Ga5As2Sb3 in R3m, (11-20) surface, 6.3 Å film by MACE-MPA-0 (machine-learned potential) → E_surf 0.44 J m-2
(010) orthorhombic Na3PN2O6 surface in Imm2, orthorhombic, 10.5 Å thick layer by PBEsol → E_surf 0.18 J m-2
(111) fluorite-type PtIn2 surface, 11.2 Å thick layer by SevenNet-l3i5 (machine-learned potential) → E_surf 0.58 J m-2
(010) orthorhombic ordered Zr0.5Ti0.5Si2 surface in Amm2, orthorhombic, 5.4 Å thick layer by SevenNet-0 (machine-learned potential) → E_surf 1.71 J m-2
(110) orthorhombic Ti2CuAl surface in Pmmm, orthorhombic, 9.3 Å thick layer by PET-OMAD-S (machine-learned potential) → E_surf 1.79 J m-2
(001) rock-salt indium(III) nitride surface in Fm-3m, cubic, 11.8 Å thick layer by PBE+SOC (remark: doubtful: it includes the strain energy of another functional's geometry) → E_surf 0.78 J m-2
(100) tetragonal AgCuO surface in P4322, tetragonal, 13.2 Å thick layer by optB88-vdW → E_surf 0.98 J m-2
(11-20) layered hexagonal aluminum nitride surface, 16.5 Å thick layer by PET-OMat-S (machine-learned potential) → E_surf 2.00 J m-2
(001) rock-salt titanium mononitride surface in Fm-3m, cubic, 16.8 Å thick layer by PBEsol → E_surf 1.51 J m-2
(110) CsCl-type MnRh surface, 8.5 Å thick layer by SevenNet-0 (machine-learned potential) → E_surf 1.53 J m-2
(001) monoclinic ordered RuGe0.5Si0.5 surface in P21, monoclinic, 9.5 Å thick layer by PBEsol → E_surf 2.45 J m-2
(11-20) rhombohedral In2NAs surface in R3m, rhombohedral, 3.9 Å thick layer by LDA (remark: doubtful: it includes the strain energy of another functional's geometry) → E_surf 0.47 J m-2
(100) orthorhombic PtNiGeSi surface in Pmn21, orthorhombic, 7.0 Å thick layer by PBEsol → E_surf 1.65 J m-2
TiNbCN in P4/mmm, (110) surface, 8.8 Å film by PBEsol (remark: doubtful: it includes the strain energy of another functional's geometry) → E_surf 1.60 J m-2
(110) cubic PbGe surface in F-43m, cubic, 11.4 Å thick layer by PBEsol (remark: doubtful: it includes the strain energy of another functional's geometry) → E_surf 0.63 J m-2
B2 FeRh in Pm-3m, (110) surface, 4.3 Å film by PBE → E_surf 1.87 J m-2
Hf2CN in Pmmn, (010) surface, 9.2 Å film by r²SCAN (remark: doubtful: it includes the strain energy of another functional's geometry) → E_surf 1.78 J m-2
(100) tetragonal ZrCuSiAs surface in P4/nmm, tetragonal, 3.6 Å thick layer by RPBE (remark: doubtful: it includes the strain energy of another functional's geometry) → E_surf 1.33 J m-2
(001) anatase hafnia surface, 5.2 Å thick layer by PBE (remark: doubtful: it includes the strain energy of another functional's geometry) → E_surf 1.20 J m-2
(100) tetragonal lutetium nickel borocarbide surface in I4/mmm, tetragonal, 6.9 Å thick layer by MACE-MPA-0 (machine-learned potential) → E_surf 2.03 J m-2
(001) monoclinic PdSeS surface in P21/c, monoclinic, 8.7 Å thick layer by PBE (remark: doubtful: it includes the strain energy of another functional's geometry) → E_surf 0.45 J m-2
(110) B2 ruthenium aluminide surface, 8.5 Å thick layer by PBE → E_surf 2.23 J m-2
(010) orthorhombic Ca2In surface in Pnma, orthorhombic, 10.6 Å thick layer by PET-OMAD-S (machine-learned potential) → E_surf 0.60 J m-2
Cd3SSeTe in P3m1, (11-20) surface, 8.7 Å film by revPBE (remark: doubtful: it includes the strain energy of another functional's geometry) → E_surf 0.15 J m-2